Simulation summary

formula  space group  method  adsorption energy of CO by a learned potential, on a structure that it relaxed and DFT didn't [eV]
hexagonal Ir$_2$B(0001) surface  P6$_3$/mmc, #194  learned potential, on a structure that it relaxed and DFT didn't  -1.94